First-principles data

## tetragonal V4N3 (vanadium nitride) [I4/mmm]
r²SCAN results
heat of formation: -1.15 eV per atom

## monoclinic Sc6Ge2BiSe3 [C2/m]
r²SCAN results
heat of formation: -1.38 eV per atom